Computed values

* HfRuRh2B in P4/mmm: r2SCAN D(E) averaged from about 0.2 eV below to about 0.2 eV above EF 0.560 states/eV per atom, direction-averaged Drude plasma frequency 3.529 eV, in-plane Drude plasma frequency 3.071 eV, c-axis Drude plasma frequency 4.301 eV, bulk resistivity × MFP, directional mean 13.85 10⁻¹⁶ Ω m², in-plane ρ0 × λ (⊥ c) 18.10 10⁻¹⁶ Ω m²
* Mg2HgZn2O5 in R3m, pressure: 6 GPa: r2SCAN relative volume change -4.284 %
* InVO4 in I4_1/a: MACE-MPA-0 (machine-learned potential) lowest zone-centre optic mode frequency (negative when imaginary) 107.3 cm^-1
* Zr8LiPdAg2 in I4/mmm: PBEsol K0 107 GPa
* KHCl2 in I4/mcm: HISS calculated direct band gap 7.520 eV
* CaCu2Te2 in P-3m1: PBEsol (remark: doubtful) εs 15.8
* Zr4Pt3NiGe4 in R3m, same cell size and shape as Ti4Pt3NiGe4: r2SCAN+rVV10 calculated direct band gap 1.491 eV
* KNaZn2P2 in P-3m1: PBEsol electron effective mass m* 0.14 m₀
* InAl3Sb4 in P3m1: r2SCAN (remark: without LO-TO splitting) highest Γ-point phonon frequency 325 cm^-1
* LiMgBO3 in P-1: r2SCAN+D3(BJ)-ATM reciprocal of the direction-averaged inverse hole effective mass 2.408 m₀
* InGa2Sb3 in I-4m2, pressure: 1 GPa: PET-MAD-S 1.6+D3(BJ) (machine-learned potential) mean κ_lat (T = 300 K) 14.09 W/(m·K), κ_lat ⊥ c at room temperature 15.67 W/(m·K), isotopically pure lattice thermal conductivity κ_pure at room temperature, averaged over x, y and z 14.25 W/(m·K)
* VTi2SiC4 in P3m1, -1% axial strain in the [11-20] direction: r2SCAN average transverse strain 0.286 %